First-principles data

Q: What does r²SCAN give for a C-on-O substitution neighboring a Fe-on-Ga substitution in β-Ga2O3 (most stable configuration of each charge state) (remark: the pair may not be bound; the supercell may bias an open shell's anisotropy; not checked against measurements)?
A: The slope of the formation energy with tensile biaxial strain in the (001) plane (charge 0) is -262 meV/% and the slope of the formation energy with tensile strain under uniaxial stress along [100] (charge 0) is -113 meV/%.

Task: estimate the DD-r2SCAN result for Si on Hf's site next to a vacancy of Hf in HfSiO4 (I41/amd) (in its lowest form at each charge) (remark: the supercell may bias an open shell's anisotropy; not checked against measurements).
Answer: slope of the formation energy with tensile biaxial strain in the (001) plane (charge 0) 64 meV/%, slope of the formation energy with tensile strain under uniaxial stress along [100] (charge 0, minimum over orientations) -21 meV/% and slope of the formation energy with tensile strain under uniaxial stress along [100] (charge 0, maximum over orientations) 81 meV/%

Task: estimate the HSE result for a C-on-N substitution neighboring a N-on-O antisite defect in Si2N2O (Cmc21) (most stable configuration of each charge state) (remark: the supercell may bias an open shell's anisotropy; not checked against measurements).
Answer: slope of the formation energy with tensile biaxial strain in the (001) plane (charge -1, Fermi level at the valence band top) -142 meV/% and slope of the formation energy with tensile strain under uniaxial stress along [100] (charge -1, Fermi level at the valence band top) -81 meV/%

Q: What does HSE give for a Sr-on-Hf substitution neighboring a Ti-on-Hf substitution in HfZrO4 (Pc) (ordered alloy, lowest-energy configuration for each charge state) (remark: the pair may not be bound; the supercell may bias an open shell's anisotropy; not checked against measurements)?
A: The slope of the formation energy with tensile biaxial strain in the (001) plane (charge -3, Fermi level at the valence band top) is -244 meV/% and the slope of the formation energy with tensile strain under uniaxial stress along [100] (charge -3, Fermi level at the valence band top) is -29 meV/%.

Q: What does r²SCAN give for La on Zr's site next to N on O's site in ZrSiO4 (I41/amd) (in its lowest form at each charge) (remark: the spin is unsure; the supercell may bias an open shell's anisotropy; not checked against measurements)?
A: The slope of the formation energy with tensile biaxial strain in the (001) plane (charge 0) is -372 meV/%, the slope of the formation energy with tensile strain under uniaxial stress along [100] (charge 0, minimum over orientations) is -201 meV/% and the slope of the formation energy with tensile strain under uniaxial stress along [100] (charge 0, maximum over orientations) is -154 meV/%.

Q: What does r²SCAN give for a Ge-on-Si substitution neighboring a Mg-on-Si substitution in α-quartz SiO2 (most stable configuration of each charge state) (remark: the supercell may bias an open shell's anisotropy; not checked against measurements)?
A: The slope of the formation energy with tensile biaxial strain in the (001) plane (charge -1, Fermi level at the valence band top) is -90 meV/%, the slope of the formation energy with tensile strain under uniaxial stress along [100] (charge -1, Fermi level at the valence band top, minimum over orientations) is -57 meV/% and the slope of the formation energy with tensile strain under uniaxial stress along [100] (charge -1, Fermi level at the valence band top, maximum over orientations) is -2 meV/%.

Task: estimate the DD-r2SCAN result for an interstitial Fe atom in β-Si3N4 (P63/m) (most stable configuration of each charge state) (remark: the supercell may bias an open shell's anisotropy; not checked against measurements).
Answer: slope of the formation energy with tensile biaxial strain in the (001) plane (charge +2, Fermi level at the valence band top) -96 meV/%, slope of the formation energy with tensile strain under uniaxial stress along [100] (charge +2, Fermi level at the valence band top, minimum over orientations) -34 meV/% and slope of the formation energy with tensile strain under uniaxial stress along [100] (charge +2, Fermi level at the valence band top, maximum over orientations) -18 meV/%

Q: What does DD-r2SCAN give for Mg on Al's site next to N on O's site in alpha-Al2O3 (R-3c) (in its lowest form at each charge) (remark: the supercell may bias an open shell's anisotropy; not checked against measurements)?
A: The slope of the formation energy with tensile biaxial strain in the (001) plane (charge -1, Fermi level at the valence band top) is -287 meV/%, the slope of the formation energy with tensile strain under uniaxial stress along [100] (charge -1, Fermi level at the valence band top, minimum over orientations) is -113 meV/% and the slope of the formation energy with tensile strain under uniaxial stress along [100] (charge -1, Fermi level at the valence band top, maximum over orientations) is -91 meV/%.

Task: estimate the r²SCAN result for a Nb-on-Zr substitution neighboring a Si-on-Zr substitution in m-ZrO2 (most stable configuration of each charge state) (remark: the supercell may bias an open shell's anisotropy; not checked against measurements).
Answer: slope of the formation energy with tensile biaxial strain in the (001) plane (charge -1, Fermi level at the valence band top) 73 meV/% and slope of the formation energy with tensile strain under uniaxial stress along [100] (charge -1, Fermi level at the valence band top) -84 meV/%

Task: estimate the DD-r2SCAN result for a Zn-on-Cu substitution neighboring an interstitial H atom in cuprite Cu2O (most stable configuration of each charge state) (remark: the supercell may bias an open shell's anisotropy; not checked against measurements).
Answer: slope of the formation energy with tensile biaxial strain in the (001) plane (charge +1, Fermi level at the valence band top, minimum over orientations) -26 meV/%, slope of the formation energy with tensile biaxial strain in the (001) plane (charge +1, Fermi level at the valence band top, maximum over orientations) 25 meV/%, slope of the formation energy with tensile strain under uniaxial stress along [110] (charge +1, Fermi level at the valence band top, minimum over orientations) -11 meV/% and slope of the formation energy with tensile strain under uniaxial stress along [110] (charge +1, Fermi level at the valence band top, maximum over orientations) 16 meV/%

Q: What does r²SCAN give for a Ti-on-Y substitution in bixbyite Y2O3 (most stable configuration of each charge state) (remark: the supercell may bias an open shell's anisotropy; not checked against measurements)?
A: The slope of the formation energy with tensile biaxial strain in the (001) plane (charge -1, Fermi level at the valence band top) is 39 meV/%, the slope of the formation energy with tensile strain under uniaxial stress along [110] (charge -1, Fermi level at the valence band top, minimum over orientations) is 10 meV/% and the slope of the formation energy with tensile strain under uniaxial stress along [110] (charge -1, Fermi level at the valence band top, maximum over orientations) is 21 meV/%.

Q: What does r²SCAN give for Mg on Hf's site next to Ta on Hf's site in monoclinic HfO2 (P21/c) (in its lowest form at each charge) (remark: the supercell may bias an open shell's anisotropy; not checked against measurements)?
A: The slope of the formation energy with tensile biaxial strain in the (001) plane (charge -2, Fermi level at the valence band top) is -4 meV/% and the slope of the formation energy with tensile strain under uniaxial stress along [100] (charge -2, Fermi level at the valence band top) is -84 meV/%.

Q: What does DD-r2SCAN give for Sc on Mg's site next to a vacancy of O in MgO (Fm-3m) (in its lowest form at each charge) (remark: the pair may not be bound; the supercell may bias an open shell's anisotropy; not checked against measurements)?
A: The slope of the formation energy with tensile biaxial strain in the (001) plane (charge +2, Fermi level at the valence band top, minimum over orientations) is -141 meV/%, the slope of the formation energy with tensile biaxial strain in the (001) plane (charge +2, Fermi level at the valence band top, maximum over orientations) is -128 meV/%, the slope of the formation energy with tensile strain under uniaxial stress along [110] (charge +2, Fermi level at the valence band top, minimum over orientations) is -66 meV/% and the slope of the formation energy with tensile strain under uniaxial stress along [110] (charge +2, Fermi level at the valence band top, maximum over orientations) is -60 meV/%.

Task: estimate the HSE result for a Mg-on-In substitution neighboring a vacant In site in bixbyite In2O3 (most stable configuration of each charge state) (remark: the supercell may bias an open shell's anisotropy; not checked against measurements).
Answer: slope of the formation energy with tensile biaxial strain in the (001) plane (charge -1, Fermi level at the valence band top, minimum over orientations) -28 meV/%, slope of the formation energy with tensile biaxial strain in the (001) plane (charge -1, Fermi level at the valence band top, maximum over orientations) 57 meV/%, slope of the formation energy with tensile strain under uniaxial stress along [110] (charge -1, Fermi level at the valence band top, minimum over orientations) -42 meV/% and slope of the formation energy with tensile strain under uniaxial stress along [110] (charge -1, Fermi level at the valence band top, maximum over orientations) 80 meV/%

Q: What does r²SCAN give for Au on Sn's site in rutile SnO2 (P42/mnm) (in its lowest form at each charge) (remark: the spin is unsure; the supercell may bias an open shell's anisotropy; not checked against measurements)?
A: The slope of the formation energy with tensile biaxial strain in the (001) plane (charge -1, Fermi level at the valence band top) is -72 meV/% and the slope of the formation energy with tensile strain under uniaxial stress along [100] (charge -1, Fermi level at the valence band top) is -14 meV/%.

Q: What does HSEsol give for a Sc-on-Al substitution in rhombohedral LaAlO3 (R-3c) (most stable configuration of each charge state) (remark: rough, as the host's stress is far from linear; the supercell may bias an open shell's anisotropy; not checked against measurements)?
A: The slope of the formation energy with tensile biaxial strain in the (001) plane (charge +1, Fermi level at the valence band top) is -318 meV/%, the slope of the formation energy with tensile strain under uniaxial stress along [100] (charge +1, Fermi level at the valence band top, minimum over orientations) is -66 meV/% and the slope of the formation energy with tensile strain under uniaxial stress along [100] (charge +1, Fermi level at the valence band top, maximum over orientations) is -50 meV/%.